Computed values

H loss from cyclo[C(CH2CH3)CH2CH2CHCHCH]* to the surface, giving cyclo[C(CH2CH3)CH2CHCHCHCH]* + H*, on Ru(0001)
functional: rev-vdW-DF2
length of the breaking C-H bond in the transition state: 1.38 angstrom
modulus of the imaginary harmonic frequency of the transition structure on a rigid slab: 542 cm⁻¹
net adsorbate charge at the transition state from Bader analysis: -0.40 e
ZPE difference between transition state and initial state: -0.13 eV

dissociation of adsorbed N(CH3)2 into adsorbed CH3NCH2 and H on Mo(111)
functional: rev-vdW-DF2
length of the breaking C-H bond in the transition state: 1.55 angstrom
modulus of the imaginary harmonic frequency of the transition structure on a rigid slab: 946 cm⁻¹
net adsorbate charge at the transition state from Bader analysis: -0.70 e
ZPE difference between transition state and initial state: -0.13 eV